Calculated properties

- hexagonal CoTa(10-10) (space group P63/mmc), 12.9 Å thick film: HSE06 hybrid DFT work function 4.49 eV